Calculated properties

| crystal | space group | theory | remark | formation energy [eV/atom] |
|---|---|---|---|---|
| Ti4Pt2Si3Ge | Amm2 | N12 | - | -1.0 |
| NbTaZnPb3O9 | P3m1, #156 | LAK | doubtful: it includes the strain energy of another functional's geometry | -2.3 |
| Mo5VSi2 | P-4m2, #115 | TM | - | -0.5 |
| Zr6TiLu | P-6m2, #187 | HSE06 hybrid DFT | doubtful: it includes the strain energy of another functional's geometry | 0.0 |